Calculated properties

Task: estimate the HSE result for NaTl3Li4S4 (P-43m).
Answer: calculated lowest direct band-gap energy E_dir 2.017 eV

Experiment gives ScN (rock-salt, Fm-3m) a smallest direct gap of 2.1 eV.
Q: What does GGA-PBEsol give for zinc blende scandium(III) nitride (F-43m, #216)?
A: The calculated lowest direct band-gap energy E_dir is 2.346 eV.